Computed values

compound; space group; case; theory; remark; A_iso(¹³C) [MHz]; anisotropic ¹³C HFC A_aniso (A∥ = A_iso + 2A_aniso) [MHz]; net unpaired spin inside the atomic Voronoi polyhedron [electrons]
4H-SiC; -; Ga-on-Si substitution next to interstitial F, 4H polytype, charge -1, spin 1/2, on the hexagonal site of Si, about C1 symmetry, nucleus: C with 4 Si at 1.87 to 1.89 Å, 2.82 Å from the atom with the most spin; DD-PBE0 on HSE06 geometries; this charge is never the stable one; 22.3; 6.12; 0.057
C; Fd-3m; Fe on C's site, charge -1, spin 1/2, about C3v symmetry, nucleus: C with 4 C at 1.54 to 1.55 Å, 3.04 Å from the atom with the most spin, mean of 3 alike; PBEsol on HSE06 geometries; -; 7.08; 0.64; 0.003